{"compound": "orthorhombic LiAgCuPS₄", "space_group": "Aem2", "method": "hybrid DFT (HSE06)", "ΔHf [eV/atom]": -0.56}
{"compound": "monoclinic GeS₂", "space_group": "P2₁/c", "method": "rVV10", "ΔHf [eV/atom]": -0.42, "experiment": "GeS2 (phase not stated): formation enthalpy = -125.4 kJ/mol (298 K)"}
{"compound": "orthorhombic Mg₃V₂O₈", "space_group": "Cmce", "method": "LAK", "remark": "doubtful: it includes the strain energy of another functional's geometry", "ΔHf [eV/atom]": -2.93}
{"compound": "orthorhombic AgGaSe₂", "space_group": "Pna2₁", "method": "DFT-PBEsol", "ΔHf [eV/atom]": -0.41, "experiment": "AgGaSe2 (I-42d): formation enthalpy = -239.4 kJ/mol (298 K, EMF)"}
{"compound": "orthorhombic Ba₆Au₂Al", "space_group": "Fmmm", "method": "DFT (r2SCAN)", "ΔHf [eV/atom]": -0.41}
{"compound": "tetragonal Pt₅Ni₃", "space_group": "P4/mmm", "method": "DFT-PBEsol", "ΔHf [eV/atom]": -0.07}
{"compound": "monoclinic PdPtNi₃", "space_group": "Pm", "method": "MACE-MPA-0 (machine-learned potential)", "ΔHf [eV/atom]": 0.01}
{"compound": "tetragonal ordered AgCl₀.₅Br₀.₅", "space_group": "I-42d", "method": "optPBE-vdW", "ΔHf [eV/atom]": -0.55}